compound	space group	functional	result
Sr2DyCu2GaO7	Ima2, orthorhombic	r2SCAN	total magnetic moment without the 4f contribution 0.00 μB per formula unit
Na3Sc3VO8	R-3m	HSE06	computed direct band gap 3.08 eV